Simulation summary

TaW2 (space group I4/mmm, No. 139) | PET-OMAD-S (machine-learned potential) | bulk modulus 251 GPa